First-principles data

| Formula | Symmetry | Method | Remark | Formation energy [eV/atom] |
|---|---|---|---|---|
| ordered In0.75Ga0.25N | P-43m | PET-MAD-S 1.6+D3(BJ) (machine-learned potential) | - | -0.27 |
| Y2NiPtC | P4/mmm | HSE06 | - | -0.73 |
| ScY2N3 | Immm | PBEsol | - | -1.91 |
| In6Bi3Te2Se | C2/m | GAM | - | 0.04 |
| ScRhZn4 | F-43m | mBEEF | - | -0.53 |
| LaOH | F-43m | r2SCAN+D3(BJ) | - | -2.43 |
| Ba2Ge | Fm-3m | PET-OMAD-S (machine-learned potential) | - | -0.48 |
| CaMgBiCl | R-3m | PET-OMAD-S+D3(BJ) (machine-learned potential) | - | -1.30 |
| AgSbS | Pmn2_1 | PET-OMat-S (machine-learned potential) | - | -0.03 |
| BaAg2As4 | Fddd | r2SCAN | - | -0.34 |
| HfTaNb2C4 | Cmmm | LDA | doubtful: it includes the strain energy of another functional's geometry | -0.80 |
| Hf2Sn | Cmmm | optB88-vdW | - | -0.23 |